## ScAlN2 (P4/mmm)
sX-LDA results
theoretical band gap: 1.58 eV

## Sn2TeMoS8 (P3m1)
rVV10 results
theoretical band gap: 0.00 eV

## Na2LaO6I (R-3), +2% biaxial strain in the (11-20) plane, other dimensions held
TASK results
theoretical band gap: 3.65 eV

## KAuTe (P6_3/mmc)
PBEsol0 results
remark: doubtful
theoretical band gap: 0.51 eV

## BiVO4 (I4_1/a), using the InVO4 cell parameters
DFT-HSE06 results
theoretical band gap: 2.69 eV

## CaCu2O3 (Cmmm)
PBEsol+DMFT results
theoretical band gap: 0.89 eV

## MgYZn2Hg (I-4m2)
DFT-HSE06 results
theoretical band gap: 0.00 eV

## ordered ZrSSe0.5Te0.5 (P3m1), (0001)-plane biaxial strain: +1.5%, cell clamped out of plane
DFT-r2SCAN results
theoretical band gap: 0.00 eV

## CaMgGa3 (I-4m2)
BEEF-vdW results
theoretical band gap: 0.00 eV

## MgAu3B (Amm2), using the MgRh3B cell parameters
DFT-HSE06 results
theoretical band gap: 0.00 eV

## MgCdZnS3 (Cm)
HSEsol results
theoretical band gap: 2.99 eV

## CdIn4As4Se (R3m)
DFT-r2SCAN results
remark: doubtful: the gap is so narrow that the bands may be crossed or inverted
theoretical band gap: 0.10 eV

## CaAuO2 (C2/m)
DSH results
theoretical band gap: 2.51 eV

## WO3 (P-42_1m), (100)-plane biaxial strain: -2.25%, cell clamped out of plane
DFT-PBEsol results
theoretical band gap: 1.20 eV
experiment: unstrained WO3 (P21/c): band gap 2.7 eV

## ZnGa2SiN4 (I-42m)
optB88-vdW results
theoretical band gap: 2.59 eV

## BeS (P4_2/mnm)
B3PW91 results
theoretical band gap: 4.72 eV
experiment: BeS (F-43m): band gap 5.5 eV